| formula | space group | system | theory | remark | result |
|---|---|---|---|---|---|
| alpha-alumina | R-3c | point defect Ga_{Al}, total spin moment of 0 μB in the 0 charge state and 1 μB in the -1 charge state | DD-r²SCAN | one charge is never the lowest (negative U); from an extrapolated curve; such barriers missed their lab check, and real ones can be far lower | classical capture barrier from the configuration-coordinate curves (electron capture at charge 0) 0.13 eV; Marcus capture barrier (electron capture at charge 0) 0.13 eV |
| clean (111) surface of bixbyite In2O3 | - | reaction In* + Ga(CH3)3(g) → [1 Ga in In's place]* + In(CH3)3(g) at a top In atom (originally bonded to 5 O), periodic surface cell, 1.78 nm² in area | rev-vdW-DF2//r²SCAN+rVV10 | not checked against measurements | reaction energy of the conversion 0.49 eV |
| amorphous HfO2 with 6.7 OH per nm² | - | reaction O-H* + HfCp(NMe2)3 → O-Hf(C5H5)(NMe2)2* + HNMe2 (HfCp(NMe2)3 = (cyclopentadienyl)tris(dimethylamido)hafnium) at a full inhibitor layer of hexanethiol (bound by HexSH + OH* → C6H13S* + H2O; 4.2 per nm²), less one molecule per cell,, 1.19 nm² cell | ωB97M-V//r²SCAN+rVV10 | not checked against measurements; a surface atom is drawn up, over an unknown barrier; one patch of a glass that a learned potential made | reaction energy (from the separated reactants to the adsorbed products) 0.01 eV; reaction energy (from the separated reactants to the separated products) 0.19 eV |
| Mg(EtCp)2 adsorbed on bare Cu(111) | - | coverage 0.67 per nm², reacted: split into MgC7H9 (on Cu) and C7H9 (on Cu), 5 Mg-C bonds opened | r²SCAN+rVV10 | this method missed its lab check; other products may be lower | reactive adsorption energy from the gas (negative if exothermic) -2.20 eV |
| unmodified iridium (111) | - | ordered monolayer of the thiol C12H26S (R-SH → RS* + ½ H2, R = dodecyl) | BEEF-vdW on rev-vdW-DF2 geometries | not checked against measurements; a thicker slab probably binds a little more strongly; a small difference, which magnifies errors | reaction energy per added molecule (on going from 3.93 to 4.49 per nm², negative if favourable) -2.1 eV; reaction energy per added molecule (on going from 4.49 to 5.24 per nm², negative if favourable) -2.2 eV |
| Al-substituted rutile TiO2 (8-f.u. supercell, 2 Al_Ti, 1 oxygen vacancy) | - | film orientation: (101), biaxial strain: +2%, space group: P1, configuration: lowest in energy found | DFT-LDA | not checked against measurements | strain energy relative to the stress-free cell 24.2 meV per formula unit; mean in-plane stress (positive if tensile) 6.2 GPa |
| gaseous TaF4(OtBu) | - | name: (tert-butoxo)tetrafluorotantalum | binary-encounter-Bethe (BEB) theory on Hartree-Fock orbitals with an ωB97M-V threshold | not checked against measurements; Hartree-Fock's electronic state may differ from DFT's | total electron-impact ionization cross section at 100 eV 17.5 Å²; total electron-impact ionization cross section at 200 eV 15.3 Å²; total electron-impact ionization cross section at 500 eV 9.70 Å²; total electron-impact ionization cross section at 1000 eV 6.07 Å² |
| reaction Ru(chd)(CO)3* + O* → Ru(CO)3* + cyclo[CH(O)CH2CH2CHCHCH]* on Ru(0001) precovered with 7.5 O per nm² | - | 1.59 nm² cell, chd: 1,3-cyclohexadiene | harmonic transition-state theory on r²SCAN+rVV10//rev-vdW-DF2 | the same calculation in rev-vdW-DF2 missed its lab check on clean surfaces' barriers; the barrier may be too high, as the path starts above the reactants' lowest state; only an estimate, as no saddle converged; may be too fast, as any rise to the separated fragments isn't counted | log10 of the forward rate constant in s⁻¹ (200 °C, per site at unit coverages) -23.9; log10 of the forward rate constant in s⁻¹ (300 °C, per site at unit coverages) -17.0; log10 of the forward rate constant in s⁻¹ (400 °C, per site at unit coverages) -12.1 |
| interstitial F in a-InGaZnO4 cooled at a rate of 270 K ps⁻¹ | - | at a site where it rests at charge -1 as a fluoride ion, with F bonded to Zn at 2.05 Å, Ga at 2.16 Å, In at 2.25 Å, Fermi level at the conduction band minimum, against ½F2 | HISS | a learned potential made the glass; not checked against measurements; one site in one model | formation energy (charge -1) -4.53 eV |
| gas-phase reaction BiCl2(OiPr) → BiCl2 + OiPr | - | - | PBE0-D3(BJ) | not checked against measurements | bond dissociation enthalpy at 298 K 248.6 kJ/mol; reaction entropy at 298 K and 1 bar 184 J/(mol K) |
| titanium disilicide | Fddd | interstitial S (S_{i}) diffusion, resting state: S_Si + kicked-out Si, ∥ [001] (fastest direction), cell setting a ≤ b ≤ c, 1 bar S2 atmosphere, hypothetical dilute solution without compound formation | RPBE + harmonic transition-state theory on rescaled r²SCAN geometries and vibrations | not checked against measurements | log10 of the permeability in atoms/(m s) (100 °C) -24.8; log10 of the permeability in atoms/(m s) (400 °C) -5.8; log10 of the permeability in atoms/(m s) (800 °C) 3.0 |
| bare TiN(100) | - | ordered monolayer of the carboxylic acid C13H26O2 (R-COOH → RCOO* + ½ H2, R = dodecyl) | r²SCAN+rVV10 on rev-vdW-DF2 geometries | not checked against measurements; a small difference, which magnifies errors | reaction energy per added molecule (on going from 3.20 to 3.74 per nm², negative if favourable) -4.0 eV; reaction energy per added molecule (on going from 3.74 to 4.48 per nm², negative if favourable) -3.6 eV |